DFT results

| Compound | Symmetry | Functional | Density of states within about 0.2 eV of the Fermi level [states/eV per atom] | Mean Fermi velocity [10⁵ m/s] | Shear modulus (Hill average) [GPa] | Young's modulus (Hill average) [GPa] | Elastic constant C11 [GPa] | Elastic constant C12 [GPa] |
|---|---|---|---|---|---|---|---|---|
| FeMnNbZr | F-43m, No. 216 | GGA-PBEsol | 0.508 | 2.648 | 76.05 | 203.0 | 381.0 | 116.7 |